Simulation summary

With r2SCAN+rVV10, we obtain for a surface O atom (bonded to Si, and to Si of the adsorbate; 0.3 Å below the adsorbate-free surface's top heavy atom) beside the adsorbed product of the step O-SiMe3* + SiH2Cl2 → O-SiH2Cl* + SiMe3Cl (earlier: SiMe3(NMe2) binds at O-H and loses NMe2 as HNMe2) on α-cristobalite SiO2(101) with 4.9 single silanols per nm² (coverage 0.61 per nm²) (remark: the product may have lower forms) an O-Si bond distance of 1.61 Å and an interatomic distance of the O-Si bond (substrate to adsorbate) of 1.61 Å.